Computed values

- hexagonal Na₂Be₂AsP (space group P-6m2), temperature: 300, mass of: As, mass: 31.0: Boltzmann equation in PET-MAD, on a structure that the potential relaxed and DFT didn't, with As's mass set to 31 wave-like tunneling fraction of κL at 300 K from the Boltzmann transport equation with a machine learning potential and one element's atomic mass altered 1 %, 4ph share of the total scattering rate of heat-carrying phonons at 300 K (phonon BTE with an ML potential, mass substitution on one element) 19 %, phonon MFP at 50% κL accumulation at 300 K from the MLIP-based BTE with the atomic mass of one element modified 18.0 nm
- tetragonal lithium beryllium silicate (space group I-42m), temperature: 300, mass of: Be, mass: 40.0: Boltzmann equation in PET-MAD, on a structure that the potential relaxed and DFT didn't, with Be's mass set to 40 wave-like tunneling fraction of κL at 300 K from the Boltzmann transport equation with a machine learning potential and one element's atomic mass altered 1 %, 4ph share of the total scattering rate of heat-carrying phonons at 300 K (phonon BTE with an ML potential, mass substitution on one element) 4 %, phonon MFP at 50% κL accumulation at 300 K from the MLIP-based BTE with the atomic mass of one element modified 52.6 nm